Computed values

LDA on r2SCAN+rVV10 geometries run on free-standing (001) slab of polar orthorhombic (Pca21) Hf0.5Zr0.5O2 with 6 cation layers, polar along c, Hf and Zr alternating plane by plane, 1×2 supercell, 2 OH⁻ added to the positive end and 2 H⁺ added to the negative end of the polarization, 2 Sm replacing Hf and 1 missing O per 53 Å² cell, dopants placed in the outermost cation layer at the negative end (remark: the same calculation in r2SCAN+rVV10 missed its lab check; includes a lasting rearrangement of the host; the doped film is only metastable with the dopants in the middle; includes a rearrangement of a face with the dopants in the middle) finished: energy of segregation from the centre of the film (negative if favourable) = -0.459 eV per Sm
r2SCAN on r2SCAN+rVV10 geometries run on freestanding (101)-oriented tetragonal ZrO2 (P42/nmc) thin film with a thickness of 6 cation layers, Sm in the cation layer nearest the surface, 2 Sm-for-Zr substitution and 1 missing O per 45 Å² cell, nothing adsorbed, axes of the 3.6 × 3.6 × 5.2 Å cell (remark: the same calculation in r2SCAN+rVV10 missed its lab check; the doped film is only metastable with the dopants in the middle) finished: energy of segregation from the centre of the film (negative if favourable) = -0.638 eV per Sm